{"formula": "Y2AlN3", "sg": "R3, rhombohedral", "case": "neutral nitrogen-site vacancy (VN) (next to 1 Al and 3 Y), supercell of 24 atoms", "xc": "DFT (PBE)", "calculated width of the largest electronic gap close to E_F [eV]": 0.866, "calculated E_gap (HOMO-LUMO) [eV]": 0.000}
{"formula": "PbCdTe2", "case": "isolated sheet", "xc": "DFT (PBE)", "remark": "doubtful", "work function φ [eV]": 3.02}
{"formula": "wurtzite AlN", "sg": "P63mc", "xc": "HSE06@PBE", "calculated width of the largest electronic gap close to E_F [eV]": 5.621, "calculated E_gap (HOMO-LUMO) [eV]": 5.621, "lab value": "band gap = 5.9 eV (hexagonal, 293 K)"}
{"formula": "MnBiFeRuO6", "sg": "R3, rhombohedral", "xc": "CHGNet 0.3.0 (machine-learned potential)", "remark": "not the ground state", "B_0 [GPa]": 111}
{"formula": "C15 HfV2", "sg": "Fd-3m, cubic", "case": "neutral vanadium on the hafnium site, supercell of 24 atoms", "xc": "rSCAN", "electronic density of states near the Fermi level (within about 0.4 eV) [states/eV per atom]": 1.998}
{"formula": "(11-20)-oriented MgPbSeTe surface", "sg": "R3m, rhombohedral", "case": "6.4 Å thick layer", "xc": "r2SCAN meta-GGA", "E_surf [J/m²]": 0.50}
{"formula": "Mn2SnMoO7", "sg": "Cm, monoclinic", "case": "neutral oxygen-site vacancy (VO) (site 1 of 5), supercell of 33 atoms", "xc": "DFT (PBE)", "total magnetization of the cell [μB]": 28, "highest spin moment of any atom [μB]": 4.492}
{"formula": "W2MoS8O", "sg": "Cmmm", "xc": "DFT (PBE)", "formation energy [eV atom⁻¹]": -0.13}
{"formula": "WMoSe4", "sg": "Pmma", "xc": "PBE+rVV10L", "remark": "doubtful: it includes the strain energy of another functional's geometry", "formation energy [eV atom⁻¹]": -0.61}
{"formula": "TiSnS2Te2", "sg": "P3m1, trigonal", "xc": "DFT-LDA", "electronic density of states near the Fermi level (within about 0.4 eV) [states/eV per atom]": 0.456}
{"formula": "(100)-oriented LiGaSSe surface", "sg": "Pmn21, orthorhombic", "case": "9.7 Å thick layer", "xc": "PET-OMat-S (machine-learned potential)", "E_surf [J/m²]": 0.22}
{"formula": "Pt3NiSi4", "sg": "Pm, monoclinic", "case": "antimony on the silicon site (SbSi) (next to 2 Ni, 4 Pt and 2 Si), 25% Sb-doped", "xc": "DFT (PBE)", "electronic density of states near the Fermi level (within about 0.4 eV) [states/eV per atom]": 0.320}
{"formula": "RbO3Br", "sg": "R3m", "case": "(11-20) surface, 9.2 Å film", "xc": "PBE0@PBE", "calculated min. direct gap [eV]": 6.581}
{"formula": "stranskiite (CuZn2As2O8)", "case": "(001) slab, 18.8 Å thick layer", "xc": "r2SCAN meta-GGA", "average nearest-neighbor distance [angstrom]": 1.746, "slab thickness between the outermost nuclei [angstrom]": 17.29, "shortest nearest-neighbor distance [angstrom]": 1.665}
{"formula": "Sn3Ge2Si", "sg": "P3m1, trigonal", "case": "phosphorus on the germanium site (PGe) (next to 4 Sn), 25% P-doped", "xc": "DFT-LDA", "electronic density of states near the Fermi level (within about 0.4 eV) [states/eV per atom]": 0.193}
{"formula": "Li3Ag2F5", "sg": "Immm, orthorhombic", "xc": "SevenNet-0 (machine-learned potential)", "remark": "doubtful: it relaxed to a cell whose proportions differ from the given one's by over 8%", "V/N [Å^3/atom]": 12.0}